Calculated properties

We ran DFT-LDA on rhombohedral Mg2Ge2N3Cl3 [R3] and found that its calculated minimum direct band gap is 1.730 eV.